Simulation summary

[r²SCAN] ZrRu4Zn2Ge (P4/mmm): mean Bader basin volume (Zr) = 12.1 Å³, mean Bader basin volume (Ru) = 16.9 Å³, mean Bader basin volume (Zn) = 11.3 Å³, mean Bader basin volume (Ge) = 12.8 Å³
[r²SCAN] Ba3FeN3 (P63/m): electron mass (in the ab plane) = 2.8 m_e, electron mass (along c) = 1.4 m_e
[r2SCAN+rVV10] C26H20N2 (C2): distance to the next valence band = 0.22 eV
[HSE06] Fr2PuI6 (Fm-3m): calculated band gap = 1.27 eV
[r²SCAN] Sr2RhTiO6 (Fm-3m) (remark: metallic, and in good metals electrons carry most of the heat): bulk over shear modulus = 1.83, longitudinal sound speed = 7.46 km/s, transverse sound speed = 4.19 km/s, mean sound speed = 4.66 km/s, Debye temperature = 607 K, minimum lattice thermal conductivity = 1.7 W/(m K)
[r²SCAN] Mg2ZrAg (P4/mmm): magnetic moment = 0.00 μB/atom
[HSE06] Sr3YCo2O8 (Pm): calculated gap of one spin = 3.43 eV
[r2SCAN+U] BaAg4Cu3F12 (Im-3): energy above hull = 102 meV/atom, density = 5.48 g/cm³
[r²SCAN] Y2Zn2Sn (Cmmm): reflectance (450 nm) = 48 %, reflectance (550 nm) = 50 %, reflectance (633 nm) = 53 %, reflectance (650 nm) = 53 %
[r2SCAN+U] CoFeF4 (P21/c): mean spins with what they induce (Co) = 3 μB, mean spins with what they induce (Fe) = 4 μB
[r²SCAN] MnAsO2At (P21/m): sizes of spin moments (with spin-orbit coupling, Mn) = 4.20 μB
[r2SCAN+rVV10] NbOsTe4 (Pmn21): states at Fermi level with spin-orbit coupling = 0.40 per eV per atom
[r²SCAN] NaNpO2(OH)2 (P212121): magnetisation = 0.26 T
[r²SCAN] RbLiCd3O4 (Cm): electron density of states mass = 0.27 m_e, effective density of conduction states at 300 K = 3.6e+18 per cm³, distance to the next conduction band = 3.79 eV, hole mass = 3.3 m_e, hole density of states mass = 4.1 m_e, effective density of valence states at 300 K = 2.1e+20 per cm³
[r²SCAN] Ca3Ce2HfP6 (C2/m): electron effective mass = 2.80 m_e
[r2SCAN+U] Sr2FeAs2O6 (C2/m): electron effective mass = 0.87 m_e